First-principles data

Ba3TiO5 (I4/mcm) / DFT (r2SCAN) / computed minimum direct energy gap 3.185 eV
potassium metaniobate (Amm2, No. 38), +2% uniaxial strain along [100], other dimensions held / GW (G0W0@LDA) / computed minimum direct energy gap 4.463 eV